Computed values

Formula & Symmetry & Case & experiment & Theory & G [GPa] & Modulus of elasticity [GPa] \\
\hline
In3AsSe3 & R3m & - & - & r2SCAN+rVV10 & 20 & 52 \\
Si2ON2 & Cmc21 & - & shear modulus 92 GPa (ceramic, hot-pressed), Young's modulus 230 GPa (ceramic, extrapolated to zero porosity, MgO additive, ultrasonic phase comparison) & GGA-PBEsol & 93 & 223 \\
Sc4Se3S3 & P21/m & - & - & r2SCAN+rVV10 & 28 & 70 \\
Au5Al12Si & C2/m & - & - & r²SCAN & 57 & 146 \\
pyrite-type PtBi2 & - & without spin polarization & - & r2SCAN+rVV10 & 34.4 & 92.2 \\
rock-salt BaTe & Fm-3m & - & - & r2SCAN+rVV10 & 19 & 47 \\
BaCa2Zn3Te2O12 & I41/acd & - & - & r²SCAN & 56 & 144 \\
Cr2GeO6 & Pnma & - & - & r²SCAN & 88 & 216 \\
HoZnPO & P4/nmm & - & - & r²SCAN & 42 & 108 \\
BaMn4O8 & I4/m & - & - & r²SCAN & 62 & 167 \\
NiV2O6 & Pmc21 & - & - & r2SCAN+U & 29 & 77 \\
GaAl2As3 & Pbca & - & - & r2SCAN+rVV10 & 33 & 85 \\
Lu6Y5AgO18 & P-1 & - & - & r²SCAN & 59 & 155 \\
SrO & Pm-3m & - & SrO (cubic, Fm-3m): shear modulus 59 GPa (293 K, polycrystal average from single-crystal data), Young's modulus 143 GPa (293 K, polycrystal average from single-crystal data) & r2SCAN+rVV10 & 38 & 102 \\
NiTiF8 & C2 & - & - & r2SCAN+rVV10 & 20 & 52 \\
CaP2O6N2H6 & P21/c & - & - & r2SCAN+rVV10 & 29 & 70 \\
matlockite (PbClF) & - & - & - & r2SCAN+rVV10 & 23 & 61 \\
RuTaO4 & I41md & - & - & r²SCAN & 99 & 264 \\
CuGeSiO5 & Pnma & - & - & r2SCAN+U+rVV10 & 42 & 107 \\
InSb3O6(PO4)2 & P1 & - & - & r2SCAN+rVV10 & 78 & 193 \\
Zr3AlC & Pm-3m & - & - & r²SCAN & 85 & 213 \\
AgZr6C3S6 & P-31m & - & - & r²SCAN & 23 & 63 \\
Ba2YFeO5 & P21/c & - & - & r2SCAN+U & 41 & 106 \\
BaGa2Si4Te12 & I422 & - & - & GGA-PBEsol & 10 & 24 \\